1. CH6CaN2O10Re2 (P-1): r2SCAN+rVV10 shifted to the HSE06 gap refractive index at long wavelengths 1.81, electronic permittivity 3.29, refractive index at 589 nm 1.85, birefringence at long wavelengths 0.064, birefringence at 589 nm 0.067, Abbe number 32
2. huntite-type YGa3(BO3)4 (R32): r2SCAN shifted to the HSE06 gap refractive index at long wavelengths 1.77, electronic permittivity 3.13, refractive index at 589 nm 1.79, birefringence at long wavelengths 0.062, birefringence at 589 nm 0.065, Abbe number 67
3. Au2In2Se3S (C2): r2SCAN+rVV10 shifted to the HSE06 gap refractive index at long wavelengths 2.80, electronic permittivity 7.82, refractive index at 589 nm 3.19, birefringence at long wavelengths 0.143, birefringence at 589 nm 0.238, onset of direct absorption at 1 per μm 2.24 eV
4. Rb3Sr2PaTe6 (C2/m): r2SCAN+rVV10 shifted to the HSE06 gap refractive index at long wavelengths 2.30, electronic permittivity 5.29, refractive index at 589 nm 2.56, birefringence at long wavelengths 0.074, birefringence at 589 nm 0.137, onset of direct absorption at 1 per μm 2.57 eV
5. Bi17W3O34 (P1): r2SCAN+U shifted to the HSE06 gap refractive index at long wavelengths 2.44, electronic permittivity 5.97, refractive index at 589 nm 2.62, birefringence at long wavelengths 0.071, birefringence at 589 nm 0.095, onset of direct absorption at 1 per μm 2.73 eV
6. MgZrPt2Sb2 (I-42d): r2SCAN shifted to the HSE06 gap with spin–orbit coupling refractive index at long wavelengths 4.26, electronic permittivity 18.1, refractive index at 589 nm 4.73, birefringence at long wavelengths 0.090, birefringence at 589 nm 0.009, onset of direct absorption at 1 per μm 0.59 eV
7. NaLi3Np2S6 (C2/m): r2SCAN shifted to the HSE06 gap refractive index at long wavelengths 2.39, electronic permittivity 5.72, refractive index at 589 nm 2.65, birefringence at long wavelengths 0.212, birefringence at 589 nm 0.317, onset of direct absorption at 1 per μm 2.21 eV
8. Cd2GaSbO6 (R3): r2SCAN shifted to the HSE06 gap refractive index at long wavelengths 2.03, electronic permittivity 4.12, refractive index at 589 nm 2.08, birefringence at long wavelengths 0.035, birefringence at 589 nm 0.034, onset of direct absorption at 1 per μm 3.51 eV
9. SrCrO4 (strontium chromate(VI)) (I4_1/amd): r2SCAN shifted to the HSE06 gap refractive index at long wavelengths 1.97, electronic permittivity 3.89, refractive index at 589 nm 2.04, birefringence at long wavelengths 0.103, birefringence at 589 nm 0.113, Abbe number 18; vs measured: SrCrO4 (P21/c): refractive index = 2.01
10. KLaS2 (potassium lanthanum sulfide) (P6_3/mmc): r2SCAN+rVV10 shifted to the HSE06 gap refractive index at long wavelengths 2.13, electronic permittivity 4.56, refractive index at 589 nm 2.24, birefringence at long wavelengths 0.110, birefringence at 589 nm 0.133, Abbe number 15
11. Ca2B2O5 (P212121): r2SCAN shifted to the HSE06 gap refractive index at long wavelengths 1.64, electronic permittivity 2.70, refractive index at 589 nm 1.66, birefringence at long wavelengths 0.051, birefringence at 589 nm 0.053, Abbe number 66
12. trirutile iron(III) tellurate: r2SCAN+U shifted to the HSE06 gap refractive index at long wavelengths 2.16, electronic permittivity 4.67, refractive index at 589 nm 2.25, birefringence at long wavelengths 0.122, birefringence at 589 nm 0.129, Abbe number 17
13. Fr2Cd2O3 (C2/m): r2SCAN shifted to the HSE06 gap refractive index at long wavelengths 2.04, electronic permittivity 4.14, refractive index at 589 nm 2.29, birefringence at long wavelengths 0.088, birefringence at 589 nm 0.231, onset of direct absorption at 1 per μm 2.04 eV
14. Ba2SiSe4 (P21/c): r2SCAN+rVV10 shifted to the HSE06 gap refractive index at long wavelengths 2.33, electronic permittivity 5.44, refractive index at 589 nm 2.46, birefringence at long wavelengths 0.027, birefringence at 589 nm 0.031, Abbe number 14
15. TlScSnCl6 (P312): r2SCAN+rVV10 shifted to the HSE06 gap refractive index at long wavelengths 1.93, electronic permittivity 3.74, refractive index at 589 nm 2.00, birefringence at long wavelengths 0.077, birefringence at 589 nm 0.097, Abbe number 18
16. Cs4Mn2PdF12 (I41/amd): r2SCAN+U shifted to the HSE06 gap refractive index at long wavelengths 1.59, electronic permittivity 2.52, refractive index at 589 nm 1.61, birefringence at long wavelengths 0.022, birefringence at 589 nm 0.024, Abbe number 30